First-principles data

Compound	Case	Functional	Remark	Eb (>0 bound) vs. interstitial H at 8.3 Å in Si0.75Ge0.25, EF = E_VBM(Si0.75Ge0.25) [eV]	Binding energy (positive if bound) relative to interstitial H 8.3 Å into the Si0.75Ge0.25, Fermi level at mid-gap of Si0.75Ge0.25 [eV]	ΔEb (positive if bound) with respect to H_i 8.3 Å deep in the Si0.75Ge0.25, EF = E_CBM(Si0.75Ge0.25) [eV]
SiO2 on fully strained Si0.75Ge0.25(001) (a∥ = a_Si)	Si dangling bond (backed by two Si and one Ge, a centre of the Pb family) with added H near the interface, depth in Si0.75Ge0.25 = 0.9 Å, relative to interface 1	r2SCAN	one site in one model; a lower structure may be missing; the same calculation in HSE06 missed its lab check	2.39	2.60	2.08